PET-OMAD-S (machine-learned potential) run on tetragonal TiWO4 in I-4m2, #119, strained +2.4% in shear between [100] and [001] finished: energy relative to the unstrained cell = 0.608 meV/atom, shear stress = 0.978 GPa
MACE-MPA-0 (machine-learned potential) run on lacunar spinel AlMo4S8 in F-43m, #216, (001) biaxial strain, ε = +0.75% finished: energy relative to the unstrained cell = 0.924 meV/atom, mean in-plane stress, positive in tension = 1.079 GPa
PBEsol run on trigonal ordered CdSe0.75Te0.25 in P3m1, #156, +3% uniaxial deformation along [0001] finished: energy relative to the unstrained cell = 4.455 meV/atom, uniaxial stress, positive in tension = 1.664 GPa
rev-vdW-DF2 run on orthorhombic ordered W0.25Mo0.75Te2 in Pmm2, #25, (010) biaxial strain, ε = -2% finished: energy relative to the unstrained cell = 9.815 meV/atom, mean in-plane stress, positive in tension = -3.166 GPa
PBE run on cubic ReSTe in F-43m, #216, (001) biaxial strain, ε = +1.5% finished: energy relative to the unstrained cell = 3.579 meV/atom, mean in-plane stress, positive in tension = 1.691 GPa
LDA run on 4H-SiC in P63mc, +2.25% biaxial strain in the (0001) plane, other dimensions held finished: energy relative to the unstrained cell = 19.11 meV/atom, mean in-plane stress, positive in tension = 12.76 GPa
MACE-MPA-0+D3(BJ) (machine-learned potential) run on Na2MgSn in P63/mmc, +2% uniaxial strain along [0001], other dimensions held finished: energy relative to the unstrained cell = 1.467 meV/atom, uniaxial stress, positive in tension = 0.877 GPa
MACE-MPA-0 (machine-learned potential) run on monoclinic AlGaSc2O6 in Cm, #8, -3% uniaxial deformation along [010] finished: energy relative to the unstrained cell = 8.837 meV/atom, uniaxial stress, positive in tension = -8.448 GPa
PBEsol run on monoclinic In2AlScN4 in P2/m, #10, +2% equibiaxial strain in (001), other strain components zero finished: energy relative to the unstrained cell = 12.84 meV/atom, mean in-plane stress, positive in tension = 9.014 GPa
PBE run on Al2NP in P3m1, -2.4% uniaxial strain along [1-100] finished: energy relative to the unstrained cell = 4.075 meV/atom, uniaxial stress, positive in tension = -3.397 GPa
LDA run on tetragonal BST50 in I4mm, #107, strained +1.5% in shear between [001] and [100] (remark: doubtful) finished: energy relative to the unstrained cell = 1.066 meV/atom, shear stress = 1.905 GPa
PBE run on monoclinic PdAg2P2O7 in C2/c, #15, (010) biaxial strain, ε = -2% finished: energy relative to the unstrained cell = 3.147 meV/atom, mean in-plane stress, positive in tension = -1.625 GPa
GFN1-xTB (tight binding) run on SiGe in R-3m, +1.5% biaxial strain in the (0001) plane, other dimensions held finished: energy relative to the unstrained cell = 5.732 meV/atom, mean in-plane stress, positive in tension = 2.532 GPa
PBE run on orthorhombic TaTlO4 in Cmc2_1, #36, (001) biaxial strain, ε = +1.6% finished: energy relative to the unstrained cell = 5.416 meV/atom, mean in-plane stress, positive in tension = 3.949 GPa
PBE run on spinel zinc indate in Fd-3m, #227, (001) biaxial strain, ε = +1% finished: energy relative to the unstrained cell = 1.380 meV/atom, mean in-plane stress, positive in tension = 1.809 GPa
revPBE+D3(BJ) run on cubic lithium sulfide, (110) biaxial strain, ε = +1.2% finished: energy relative to the unstrained cell = 1.393 meV/atom, mean in-plane stress, positive in tension = 1.307 GPa
PBE run on monoclinic ordered Ge1.5Si1.5N4 in Pm, #6, (100) biaxial strain, ε = -1.5% finished: energy relative to the unstrained cell = 6.345 meV/atom, mean in-plane stress, positive in tension = -5.819 GPa
PBEsol run on tetragonal ordered Ge0.25Si0.75O2 in P-4, #81, +2.4% equibiaxial strain in (001), other strain components zero finished: energy relative to the unstrained cell = 1.772 meV/atom, mean in-plane stress, positive in tension = 1.118 GPa
PET-OMAD-S (machine-learned potential) run on tetragonal ordered Zr0.5Ti0.5O2 in I-4m2, #119, -2.4% uniaxial deformation along [110] finished: energy relative to the unstrained cell = 2.965 meV/atom, uniaxial stress, positive in tension = -3.073 GPa
MACE-MPA-0 (machine-learned potential) run on monoclinic TiZrN2O in Cm, #8, +0.8% uniaxial deformation along [100] finished: energy relative to the unstrained cell = 0.233 meV/atom, uniaxial stress, positive in tension = 0.819 GPa
optB88-vdW run on GeSb2SeTe3, sheet, +1% biaxial strain in its plane finished: energy relative to the unstrained cell = 1.510 meV/atom, mean in-plane stress, positive in tension = 1.049 N/m
MACE-MPA-0 (machine-learned potential) run on monoclinic Zn5MgO6 in Cm, #8, +2.4% equibiaxial strain in (001), other strain components zero finished: energy relative to the unstrained cell = 12.32 meV/atom, mean in-plane stress, positive in tension = 6.237 GPa
PET-MAD-S 1.6 (machine-learned potential) run on PtNiGeSi in Pm, +2.4% biaxial strain in the (001) plane, other dimensions held finished: energy relative to the unstrained cell = 17.08 meV/atom, mean in-plane stress, positive in tension = 7.609 GPa
PET-MAD-S 1.6 (machine-learned potential) run on AlB2-type yttrium diboride in P6/mmm, #191, -2% uniaxial deformation along [11-20] finished: energy relative to the unstrained cell = 4.874 meV/atom, uniaxial stress, positive in tension = -6.443 GPa